Computed values

formula & space group & case & method & remark & result \\
\hline
bare Cu2O(111) & - & F atom (in C2F3O2; bonded to C; one of 3 alike) of reacted CF3COOH (split into C2F3O2 (on Cu) and H (on O)), coverage 0.81 per nm² & r²SCAN ΔSCF on r²SCAN+rVV10 geometries & not checked against measurements; another termination may be more stable; the surface is metastable, as it has a lower form; includes a rearrangement of the slab; other products may be lower; less sure, as electrons probably drifted into a level that the hole pulls down & core-level F 1s binding-energy shift (relative to F bonded to C in gaseous CF3COOH) -1.74 eV; final-state (screening) part of the F 1s shift (relative to F bonded to C in gaseous CF3COOH) -1.15 eV \\
amorphous In-Ga-Zn oxide (In:Ga:Zn = 10:1:1) & - & O atom (bonded to 2 In and 1 Ga at 1.84 to 2.14 Å), defect-free, quenched sample 5 & LAK on r²SCAN geometries & such values missed their lab check; a learned potential made the glass & quadrupole coupling C_Q of ¹⁷O 4.33 MHz \\
the reaction SiHI* → SiH* + I* on Si-terminated Mo5Si3(110) & - & - & harmonic transition-state theory on r²SCAN+rVV10//rev-vdW-DF2 & the same calculation in rev-vdW-DF2 missed its lab check on barriers & log10 of the forward rate constant in s⁻¹ (200 °C) 9.3; log10 of the forward rate constant in s⁻¹ (300 °C) 9.8; log10 of the forward rate constant in s⁻¹ (400 °C) 10.2; log10 of the backward rate constant in s⁻¹ (300 °C, per site at unit coverages) 3.7 \\
clean h-La2O3(0001) surface & - & ordered monolayer of C6H6O (R-OH → RO* + H*, R = phenyl, H* on a surface anion) & BEEF-vdW on rev-vdW-DF2 geometries & this kind of calculation missed its lab check; at one density or more, includes a rearrangement of the surface & packing density with the lowest energy per molecule (out of 2.99, 3.74 and 4.99) 3.74 molecules/nm² \\
C-on-Si substitution at the tetragonal-MoSi2(110)/Ru(0001) coincidence interface & - & substituting for Si on the interface plane, one solute atom per 1.24 nm², matched at 7:19 surface cells, rotated by 4.2°, Ru strained by 1.6% and 1.3% & r2SCAN & not checked against measurements; an idealized interface, with no sites tried inside the Ru; the solute relaxes over 1 Å off that site & segregation energy from a substitutional site in bulk MoSi2 (negative if bound) -1.12 eV \\
amorphous In-Ga-Zn oxide (In:Ga:Zn = 1:3:6) & - & O atom (bonded to 1 In, 1 Ga and 2 Zn; 3.21 Å from the defect) at an O vacancy (charge 0; the missing O was bonded to 2 Ga and 1 Zn; nearest metals Ga at 1.0 Å, Ga at 2.0 Å, Zn at 2.4 Å, Zn at 3.1 Å and Zn at 3.6 Å) & r2SCAN & such values missed their lab check; a learned potential made the glass; the sign means little, as η is near 1 & quadrupole coupling C_Q of ¹⁷O 2.79 MHz; field-gradient asymmetry η 0.99 \\
O vacancy with added 2 Cl near the interface of SiO2 on Si(001) (model 2) & - & located in Si, interface 1 at a distance of 0.8 Å & r2SCAN & one site in one model; one charge is only metastable; includes a wider rearrangement of the stack; the same calculation in HSE06 missed its lab check & transition level above valence band of Si (+2/0) -1.09 eV; transition level above valence band of Si (+1/0) -2.01 eV; transition level above valence band of Si (0/-1) 2.41 eV \\
gas-phase dissociation V(NtBu)H3 → V(NtBu)H2 + H & - & - & r²SCAN-D4//ωB97X-D3(BJ) & not checked against measurements & bond dissociation energy at 0 K 2.41 eV \\
monoclinic ZrO2 & P21/c, #14 & Ga_Zr-Si_Zr associate, charge 0, spin 1/2, about C1 symmetry, nucleus: Zr with 7 O at 2.04 to 2.36 Å, 2.16 Å from the atom with the most spin & HSE06 & a lower, rearranged state exists; the isotropic part is numerically unsure by about 3 MHz; the isotropic part lacks core polarization & isotropic ⁹¹Zr hyperfine coupling a 8.22 MHz \\
amorphous In-Ga-Zn oxide (In:Ga:Zn = 2:3:1) & - & O atom (bonded to 1 In and 2 Ga; 3.75 Å from the defect) at an O vacancy holding two H (charge +2; as one H on metal and a hydroxyl; the missing O was bonded to 2 In and 1 Ga; nearest metals Ga at 1.8 Å, In at 2.1 Å, In at 2.5 Å, Ga at 2.9 Å and Zn at 3.1 Å) & r2SCAN & not checked against measurements; a learned potential made the glass; without the cell's charged background, about 0.2 eV higher per unit of positive charge; with the core hole its sign may differ & initial-state O 1s binding-energy shift (relative to its element's mean in the defect-free film) -0.40 eV; initial-state O 1s binding-energy shift (relative to the same atom without the defect) 0.14 eV \\
amorphous SiO2 with free surface OH in reconstructed form, with HF added at 5.5 per nm² & - & recoil ejection of H from the surface, kick along the outward normal to the H atom and not to its ligands, which has 1 H-F bond to the surface or its ligands and lies 2.42 Å below the highest atom, 1.45 nm² cell at 0 K, one trajectory after a recoil of 6.378 eV & r²SCAN molecular dynamics & a learned potential made the glass & angle of its flight from the normal (as the H comes clear) 21 degrees; kinetic energy of its lateral motion (as the H comes clear) 0.03 eV; kinetic energy of the slab (as the H comes clear) 0.25 eV; largest displacement in the slab (as the H comes clear) 0.37 Å \\
reaction Ni(CH2CHCH2)(Cp)* → Ni(CH2CHCH2)* + (Cp)* on Al/Ni-terminated NiAl(110) precovered with 2.1 CH3CH(CH2)CH3 per nm² & - & cell cross-section 0.94 nm^2 & harmonic transition-state theory on rev-vdW-DF2 & this method missed its lab check on clean surfaces' barriers; DFT didn't follow the whole path; may be too fast, as any rise to the separated fragments isn't counted & log10 of the forward rate constant in s⁻¹ (200 °C) 3.9; log10 of the forward rate constant in s⁻¹ (300 °C) 5.4; log10 of the forward rate constant in s⁻¹ (400 °C) 6.5; log10 of the reaction probability per collision from the gas (300 °C, if the layer doesn't block it) -5.9 \\
Co(CH2CHCH2)(CO)3(g) + 3 O2(g) → Co(s) + 3 CO2(g) + 3 CO(g) + 5/2 H2(g) & - & - & r²SCAN+rVV10//rev-vdW-DF2 & this method missed its lab check, putting depositions too far uphill & electronic reaction energy -9.14 eV; reaction free energy with each gas at 1 bar (200 °C) -12.33 eV; reaction free energy with each gas at 1 bar (300 °C) -12.89 eV; reaction free energy with each gas at 1 bar (400 °C) -13.44 eV \\
near-interface Si vacancy in Si2N2O/Si(001) & - & located in Si, interface 1 at a distance of 3.5 Å & TASK & one site in one model; a nearby site is lower; a lower state of another sort isn't counted; a broken-symmetry spin state; the same calculation in HSE06 missed its lab check & transition level above valence band of Si (0/-1) 0.50 eV; transition level above valence band of Si (-1/-2) 0.91 eV \\
polar orthorhombic (Pca21) ZrO2 with Eu on 12.5% of the cation sites and compensating vacancies on 3.12% of the O sites & - & stress-free, one quasi-random Zr28Eu4O62 cell & HSE06 & not checked against measurements; a more distorted form of the stress-free polar phase is lower & lattice constant a 5.298 Å; lattice constant b 5.111 Å; lattice constant c 5.169 Å \\
amorphous In-Zn oxide (In:Zn = 1:3) & - & Zn atom (neighbours O at 1.99, 2.03, 2.03 and 2.06 Å; nearest metal Zn at 2.78 Å; 2.34 Å from the defect) at interstitial H (charge +1; as a hydroxyl; nearest metals Zn at 2.3 Å, Zn at 2.4 Å, Zn at 2.5 Å, Zn at 2.8 Å and In at 3.3 Å) & HSE06 on r²SCAN geometries & such values missed their lab check; a learned potential made the glass; includes a lasting rearrangement of the glass & quadrupole coupling C_Q of ⁶⁷Zn -11.2 MHz; field-gradient asymmetry η 0.74 \\